Calculated properties

Formula  Space group  Functional  Magnetic moment [μ_B/atom]
MgRuSb  #216  r2SCAN  0.00
YCuO3  #194  r2SCAN+U  0.00
KHfON  P4/nmm  r2SCAN  0.00
Fe3As2  C2/m  r2SCAN  0.94